DFT results

Ba3Ti2O7 in Fmm2, #42, uniaxially strained by -0.75% along [010]
functional: DFT (r2SCAN)
cell length a: 5.711 angstrom
b-axis lattice constant: 21.08 angstrom
c-axis lattice parameter: 5.731 angstrom
volumetric mass density: 5.967 g/cm^3
average nearest-neighbor distance ⟨dNN⟩: 2.119 angstrom
distance from barium to the closest atom in its first coordination shell: 2.733 angstrom

LiAgGa2S4 in I-4, #82
functional: DFT (r2SCAN)
cell length a: 5.671 angstrom
c-axis lattice parameter: 10.33 angstrom
volumetric mass density: 3.823 g/cm^3
average nearest-neighbor distance ⟨dNN⟩: 2.336 angstrom